Calculated properties

- W (Pm-3n), A15 structure, in tension along [100], other stresses relaxed: r2SCAN meta-GGA (remark: past the first instability in r2SCAN) shortest W–W bond length at peak stress among bonds present in the unstrained crystal 2.33 Å, maximum W-W distance at maximum stress among pairs that are neighbors at zero strain 3.54 Å